crystal; case; functional; remark; result
clean amorphous InGaZnO4 surface; "C atom (in CH3; bonded to 3 H, and to In of the surface) of reacted ZnMe2 (split into CH3Zn (on O) and CH3 (on In)), coverage 0.86 per nm²"; r2SCAN ΔSCF on r2SCAN+rVV10 geometries; "not checked against measurements; one small patch, and a learned potential made the glass; other products may be lower"; "core-level C 1s binding-energy shift (relative to C bonded to 3 H and Zn in gaseous ZnMe2) 0.06 eV; initial-state part of the C 1s shift (relative to C bonded to 3 H and Zn in gaseous ZnMe2) 1.50 eV; final-state (screening) part of the C 1s shift (relative to C bonded to 3 H and Zn in gaseous ZnMe2) -1.44 eV"
Si-H-terminated α-cristobalite SiO2(101) (4.9 groups/nm²); reaction MoOCl4 → MoOCl4* (with its Mo=O added across a bond of the surface's Si, which opens), 1.63 nm² cell, gas at 10 Pa; transition-state theory on HSE06-D3(BJ)//r2SCAN+rVV10; "r2SCAN+rVV10 missed its lab check on sticking probabilities; with estimated vibrations"; common logarithm of the forward reaction rate coefficient (per second, from the adsorbed state) at 250 °C -5.2